Computed values

Within HSE06 hybrid DFT, ZnHg$_{2}$Mg$_{2}$S$_{5}$ in R3m, No. 160 (-2.25% biaxial strain in the (11-20) plane, other dimensions held) is found to have a mean nearest-neighbour (NN) spacing of 2.415 angstrom, a shortest Mg–neighbor distance in the first coordination shell of 2.405 angstrom and a largest Mg–ligand distance in the first coordination shell of 2.422 angstrom.